Computed values

r²SCAN gives YPt₂CuGa (I-4m2, No. 119) an interband ε2 (3 eV) of 11 and an interband ε2 (5 eV) of 6.3.

r²SCAN gives Sc₃IrPd₂Sn₃ (P-62m, No. 189) an interband ε2 (0.5 eV) of 3.4, an interband ε2 (0.75 eV) of 3.6, an interband ε2 (1 eV) of 11, an interband ε2 (1.25 eV) of 21, an interband ε2 (1.5 eV) of 19 and an interband ε2 (2 eV) of 28.

r²SCAN gives MgCoPd₆ (P4/mmm, No. 123) an interband ε2 (3 eV) of 12 and an interband ε2 (5 eV) of 5.2.

r²SCAN predicts that HfCuAl (P-6m2, No. 187) has an interband ε2 (3 eV) of 12 and an interband ε2 (5 eV) of 12.